Calculated properties

amorphous HfO2 with 6.7 OH per nm², reaction O-H* + Hf(NEtMe)4 → O-Hf(NEtMe)3* + HNEtMe (Hf(NEtMe)4 = tetrakis(ethylmethylamido)hafnium) at a full inhibitor layer of ethanol (bound by EtOH + OH* → C2H5O* + H2O; 5.9 per nm²), less one molecule per cell,, 1.19 nm² cell
functional: ωB97M-V//r2SCAN+rVV10
remark: not checked against measurements; one patch of a glass that a learned potential made
ETS relative to the separated reactants: 1.09 eV
transition-state destabilization by the inhibitor (positive if raised), inhibited minus uninhibited surface at their respective best sites: 3.34 eV
reaction energy to the adsorbed products, relative to the separated reactants: 0.01 eV
overall energy change of reaction from isolated reactants to isolated products: 0.13 eV

pristine TiN(100), reaction Ru(EtCp)2 → C14H17Ru* + H* (by C-H scission, on the surface's metal atoms; Ru(EtCp)2 = bis(ethylcyclopentadienyl)ruthenium) at a full inhibitor layer of butanoic acid (bound by nPrCOOH → C4H7O2* + ½ H2; 5.6 per nm²), A = 1.78 nm², P = 10 Pa
functional: transition-state theory on optB88-vdW//r2SCAN+rVV10
remark: not checked against measurements; from a constrained structure, not a true saddle; with estimated vibrations
Arrhenius activation energy of the surface reaction starting from the adsorbed state at 250 °C: 4.58 eV
common logarithm of the forward reaction rate coefficient (per second, from the adsorbed state) at 250 °C: -30.7
log10 of the reaction probability at 250 °C: -42.3